Computed values

formula & symmetry & theory & energy of formation [eV per atom] \\
\hline
Cs2BrCl5 & R-3m & HSE06 & -1.10 \\